We ran r2SCAN+rVV10 on the reaction AsH3(g) → AsH2* + H* (dissociative adsorption) at the two atoms of one dimer (bare Si and bare Si) on clean Si(001)-2×1 with a single As atom immediately beneath the site (in-plane supercell area 2.36 nm²) and found that its transition-state interatomic distance of the As–Si bond made in the reaction is 2.40 Å, its transition-state interatomic distance of the H–Si bond made in the reaction is 2.07 Å, its d(As–H) at the TS (bond cleaved) is 1.66 Å and its lower bound on the size of the imaginary frequency along the reaction coordinate at the TS is 858 cm^-1. When an In atom (bonded to 6 O; to 5 O without the defect; 2.70 Å from the defect) at interstitial H (charge -1; as H on metal; nearest metals Zn at 1.6 Å, Zn at 1.7 Å, In at 2.6 Å, In at 2.7 Å and In at 3.5 Å) in a-InGaZnO (In:Ga:Zn = 3:1:1) is calculated with r²SCAN (remark: such values missed their lab check, which had only other elements; a learned potential made the glass; usually not the lowest form at this charge; includes a lasting rearrangement of the glass), the ¹¹⁵In NMR quadrupolar coupling parameter C_Q is -266 MHz and the quadrupolar asymmetry parameter η$_Q$ is 0.78. When an O atom (bonded to 1 In, 1 Ga and 2 Zn; 3.01 Å from the defect) at an O vacancy (charge 0; the missing O was bonded to 1 In, 1 Ga and 1 Zn; nearest metals Ga at 1.4 Å, In at 1.8 Å, Zn at 2.5 Å, In at 3.5 Å and In at 3.5 Å) in a-InGaZnO (In:Ga:Zn = 1:1:4) is calculated with LAK on r2SCAN geometries (remark: such values missed their lab check; a learned potential made the glass), the NQCC C_Q for ¹⁷O is 1.95 MHz. We ran transition-state theory on HSE06-D3(BJ)//r2SCAN+rVV10 on the reaction [C5H9O2]* + MoO2Cl2 → Cl* + [C5H9O2]MoO2Cl at a full inhibitor layer of pivalic acid (bound by tBuCOOH + OH* → C5H9O2* + H2O; 3.6 per nm²), less one molecule per cell, on amorphous Al$_2$O$_3$ surface bearing 7.2 OH groups per nm² (1.11 nm² surface unit cell, gas-phase pressure of 10 Pa) (remark: not checked against measurements; from a constrained structure, not a true saddle; one patch of a glass that a learned potential made; the products lie above the transition state; the slab has a lower form; with estimated vibrations) and found that its log10 of the net rate per site in s⁻¹ at 250 °C, ignoring competing reactions is -9.2, its log10 of the net rate per site in s⁻¹ at 400 °C, ignoring competing reactions is -7.2 and its log10 of the net rate per site in s⁻¹ at 550 °C, ignoring competing reactions is -5.9. When the band of the antisymmetric Hf-Cl stretch of Cl bonded to Hf (one mode per cell) at the reacting site after the step N-H* + HfCl4 → N-HfCl3* + HCl on α-cristobalite SiO$_2$(101) with a surface NH$_2$ density of 4.9 nm⁻² (1.6 nm² per periodic cell) is calculated with HSE06-D3(BJ) (remark: not checked against measurements; one of several forms of this termination; the product may have lower forms; less sure, as it couples to atoms that were held), the out-of-plane IR intensity per cell is 12 km/mol. When gaseous Fe(O2CH)2⁻ (rearranged, anion of: bis(formato)iron) is calculated with ωB97M-V//ωB97X-D3(BJ), the multiplicity of the most stable spin state is 4. When the gas-phase reaction SiH(NMe2)3 + HF → SiHF(NMe2)2 + HNMe2 is calculated with r2SCAN-D4//PBE0-D3(BJ) (remark: not checked against measurements), the enthalpy of reaction at 298 K is -94.1 kJ/mol. We ran r²SCAN on an O atom (bonded to 2 In and 1 Zn; 2.79 Å from the defect) at an O vacancy (charge +2; the missing O was bonded to 2 In and 2 Zn; nearest metals Zn at 2.3 Å, In at 2.5 Å, Zn at 2.6 Å, In at 3.1 Å and In at 3.3 Å) in a-InGaZnO (In:Ga:Zn = 4:2:3) (remark: not checked against measurements; a learned potential made the glass; without the cell's charged background, about 0.2 eV higher per unit of positive charge; with the core hole its sign may differ) and found that its ΔE$_B$(O 1s, initial state) with respect to the pristine-film O average is -0.13 eV and its O 1s binding energy shift without final-state effects, relative to the same atom in the absence of the defect is 0.20 eV. We ran rev-vdW-DF2//r2SCAN+rVV10 on the reaction Ru(EtCp)(NC4H4) → C11H12NRu* + H* (by C-H scission; Ru(EtCp)(NC4H4) = (ethylcyclopentadienyl)(pyrrolyl)ruthenium) on bare Cu(111) (0.88 nm² cell) (remark: not checked against measurements) and found that its annealed-surface reaction energy, separated reactants to adsorbed products is -0.81 eV. We ran r²SCAN on C substitution for Si at the (110) TB in MnP-type NiSi (solute concentration at the boundary of 1 atom/0.68 nm²) (remark: not checked against measurements; the solute relaxes over 1 Å off that site) and found that its solute segregation energy to the energetically preferred site from a substitutional site in bulk NiSi (negative if bound) is -0.52 eV. We ran r2SCAN ΔSCF on a vacancy of Sc next to interstitial H in cubic Sc2O3 [Ia-3] (charge -2, on the Sc site with 6 O at 2.08 to 2.16 Å, atom: O with 3 Sc at 1.97 to 2.06 Å, 2.4 Å from the defect) (remark: such values missed their lab check) and found that its binding-energy shift of the O 1s photoemission peak from its position in the defect-free material is -1.18 eV, its initial-state contribution to the O 1s core-level shift relative to the perfect crystal is -1.15 eV and its final-state term of the O 1s CLS (referenced to the defect-free bulk) is -0.03 eV. We ran PBE0-D3(BJ) on the gas-phase reaction Si2H6 → 2 SiH3 (remark: not checked against measurements) and found that its enthalpy of reaction at 298 K is 311.1 kJ/mol and its entropy change of the reaction at 298 K and 1 bar is 160 J/(mol K). When the reaction H$_2$O* + F* → HF* + OH* on Si-terminated tetragonal WSi$_2$(112) is calculated with r2SCAN+rVV10//rev-vdW-DF2 (remark: the same calculation in rev-vdW-DF2 missed its lab check; the surface itself rearranges), the E$_a$ relative to separately adsorbed reactants is 0.70 eV. We ran optB88-vdW//rev-vdW-DF2 on the reaction PtF6* + Si* → PtF5* + SiF* on Si-terminated PtSi(011) (axes b < a < c) (remark: this method puts whole depositions too far uphill) and found that its energy of reaction with all species adsorbed separately is -2.23 eV. We ran r²SCAN on the H$_{i}$–O$_{i}$ pair in zincblende SiGe (an ordered alloy, charge +1, C1 symmetry) (remark: further local modes may be missing) and found that its O–H bond length at the defect (64-site supercell, single k-point) is 0.980 Å and its net integrated spin magnetization is 0 Bohr magnetons. We ran ωB97X-D3(BJ) on gaseous GeH3(vinyl) (name: vinylgermane) and found that its Ge Hirshfeld charge is 0.29 e, its Hirshfeld charge of each terminal hydrogen attached directly to the central germanium is -0.06 e and its Hirshfeld (stockholder) charge on the ethenyl ligand is -0.11 e. When the S$_{O}$ defect in monoclinic gallium(III) oxide (3-fold O site (2 Ga_oct neighbors), q = 0, n$_{def}$ = 1e20 cm⁻³) is calculated with HSE06 (partly with r2SCAN force constants) + T-matrix and Boltzmann transport (remark: the same calculation in r2SCAN missed its lab check), the mean phonon-defect scattering rate at 1.5 THz (force-constant perturbation only) is 0.49 ns⁻¹, the mean phonon-defect scattering rate at 2 THz (force-constant perturbation only) is 2.7 ns⁻¹, the mean phonon-defect scattering rate at 3 THz (force-constant perturbation only) is 15 ns⁻¹, the mean phonon-defect scattering rate at 4 THz (force-constant perturbation only) is 56 ns⁻¹ and the mean phonon-defect scattering rate at 6 THz (force-constant perturbation only) is 50 ns⁻¹. When NH$_3$-mediated hydrolytic cleavage of the Si–Si bond of the silicon model cluster Si(SiH$_3$)$_2$(OH)-SiH$_3$ in water (3 additional explicit water molecules, 1 M etchant, associative mechanism) is calculated with LC-ωPBE-D3(BJ)/SMD//B3LYP-D4 (remark: this method missed its lab check; the change with temperature is unreliable; rough, as its top isn't a saddle), the log10 of the pseudo-first-order Eyring rate constant per bond in s⁻¹ at 80 °C and 1 mol/L etchant is -2.5. When an adatom of Na on free-standing monolayer h-BN is calculated with rev-vdW-DF2 (remark: not checked against measurements), the ΔH$_f$(q = 0) vs bcc Na is 0.87 eV. We ran PBEsol (partly with r2SCAN force constants) + T-matrix and Boltzmann transport on Mg on Zn's site in ZnInGaO4 [R3m] (ordered model, neutral, 1e20 defects/cm³) (remark: the same calculation in r2SCAN missed its lab check; the real, disordered material conducts heat much less well) and found that its average phonon-defect scattering rate at 0.5 THz due to the mass difference only is 0.0022 ns⁻¹, its average phonon-defect scattering rate at 1 THz due to the mass difference only is 0.035 ns⁻¹, its average phonon-defect scattering rate at 1.5 THz due to the mass difference only is 0.18 ns⁻¹, its average phonon-defect scattering rate at 2 THz due to the mass difference only is 0.69 ns⁻¹, its average phonon-defect scattering rate at 3 THz due to the mass difference only is 8.7 ns⁻¹ and its average phonon-defect scattering rate at 4 THz due to the mass difference only is 20 ns⁻¹. When MgAg$_2$Cd [Fm$\bar{3}$m] is calculated with PBEsol + Boltzmann transport with electron-phonon scattering (remark: the same calculation in r2SCAN missed its lab check on Hall coefficients for a constant mean free path), the low-field ordinary Hall constant at 295 K (positive if hole-like) is 0.333 ×10⁻¹⁰ m³/C and the phonon-limited Hall mobility μ$_H$ at 295 K is 7.5 cm² V⁻¹ s⁻¹. When wurtzite ZnO ((0001) film at +3% biaxial strain, single domain) is calculated with r2SCAN+rVV10 (remark: not checked against measurements), the piezoelectric modulus e$_{33}$ is 1.83 C/m2, the piezoelectric modulus e$_{31}$ is -0.44 C/m2, the piezoelectric modulus e$_{15}$ is -0.41 C/m2 and the e31,f is -1.66 C/m2. We ran HSE06 (partly with r2SCAN force constants) + T-matrix and Boltzmann transport on the Ge$_{Sb}$ defect in gallium antimonide (GaSb) (-1 charge state, 1 × 10²⁰ defects per cm³, excluding phonon scattering by free carriers) (remark: the same calculation in r2SCAN missed its lab check on dopants that give free carriers) and found that its average phonon-defect scattering rate at 0.5 THz due to the mass difference only is 0.0079 ns⁻¹, its average phonon-defect scattering rate at 1 THz due to the mass difference only is 0.15 ns⁻¹, its average phonon-defect scattering rate at 1.5 THz due to the mass difference only is 1.7 ns⁻¹, its average phonon-defect scattering rate at 2 THz due to the mass difference only is 8.5 ns⁻¹ and its average phonon-defect scattering rate at 3 THz due to the mass difference only is 5.9 ns⁻¹. When a rearranged form of amorphous Si3N4 with NH2 and NH, after adsorbing 1.7 HCl per nm² (1.16 nm² cell) is calculated with r2SCAN+rVV10 (remark: a rebuilt layer, which a real surface needn't reach; from a provisional projection; one patch of a glass that a learned potential made), the ⟨ICOHP⟩ of H–N bonds, added H bound to 1 N is -9.13 eV and the ICOBI bond index of the H–N bonds, averaged over added H with N coordination number 1 is 0.80.